{"formula": "S-doped Σ9 (221)[1-10] symmetric tilt grain boundary of fcc Cu", "case": "solute coverage of one atom per 0.77 nm²", "xc": "RPBE", "remark": "only its sign in r2SCAN was checked against measurements", "Rice-Wang ΔW_sep per solute, no solute migration to a better surface site after cleavage (< 0 embrittling) [eV]": -1.25}
{"formula": "Cu substituting for Ru at the coincidence interface of RuAl(110) with Si-terminated 3C-SiC(111)", "case": "one solute atom per 1.64 nm², matched at 13:20 surface cells, rotated by 16.1°, SiC strained by 0.8% and -1.3%", "xc": "r2SCAN", "remark": "this method missed its lab check; an idealized interface, with no sites tried inside the SiC; the host has moments that may be an artifact", "Rice-Wang change in work of separation per solute atom, solute on the RuAl fracture surface (negative if embrittling) [eV]": -0.15, "solute effect on work of separation, ΔW_sep per unit area, solute on the RuAl cleavage surface [J/m^2]": -0.01}
{"formula": "Cu substituting for Ir at the Σ5 (310)[001] symmetric tilt grain boundary in IrAl with the CsCl structure", "case": "solute coverage of one atom per 0.85 nm²", "xc": "RPBE", "remark": "not checked against measurements", "effect of solute on work of separation, per solute atom, Rice-Wang (positive = cohesion-enhancing, negative = embrittling), ground-state solute site on either fracture surface [eV]": -0.21}
{"formula": "interstitial F at the (211) twin boundary in C11b WSi₂", "case": "solute coverage of one atom per 0.85 nm²", "xc": "RPBE", "remark": "not checked against measurements", "effect of solute on work of separation, per solute atom, Rice-Wang (positive = cohesion-enhancing, negative = embrittling), ground-state solute site on either fracture surface [eV]": -3.76}
{"formula": "zinc at the [1-10] tilt Σ3 (111) symmetric coincidence-site-lattice grain boundary in BCC Mo", "case": "solute coverage of one atom per 0.69 nm²", "xc": "RPBE", "remark": "only its sign in r2SCAN was checked against measurements", "Rice-Wang ΔW_sep per solute, no solute migration to a better surface site after cleavage (< 0 embrittling) [eV]": -0.84}
{"formula": "interstitial carbon at the coincidence boundary between B20-type CoSi(001) and the Ti-terminated TiN(111) surface", "case": "1.15 nm² of interface per solute atom, surface cell ratio 6:15, relative rotation 0°, residual TiN strain 1.5% / -2.4%", "xc": "PBEsol", "remark": "the same calculation in r2SCAN missed its lab check; an idealized interface, with no sites tried inside the TiN; the interface was relaxed in a higher electronic state; the conductor would break within itself first", "Rice-Wang change in work of separation per solute atom, solute on the TiN fracture surface (negative if embrittling) [eV]": -0.14}
{"formula": "Ni-site Mn at the (011) twin boundary in NiSi (MnP structure type)", "case": "solute coverage of one atom per 0.66 nm²", "xc": "PBEsol", "remark": "not checked against measurements", "effect of solute on work of separation, per solute atom, Rice-Wang (positive = cohesion-enhancing, negative = embrittling), ground-state solute site on either fracture surface [eV]": 0.45}
{"formula": "substitutional B on Si sites at the Σ11 (113)[1-10] symmetric tilt grain boundary of fluorite-type CoSi₂", "case": "solute coverage of one atom per 0.94 nm²", "xc": "r2SCAN", "remark": "not checked against measurements; the fracture surfaces are metastable; the host has moments that may be an artifact", "Rice-Wang ΔW_sep per solute, no solute migration to a better surface site after cleavage (< 0 embrittling) [eV]": 0.63, "Δ(2γ_int), solute left at its as-cleaved site [J/m^2]": 0.11, "ΔE_seg,surf vs substitutional site in bulk CoSi₂, as-cleaved solute position, negative if bound [eV]": -0.62}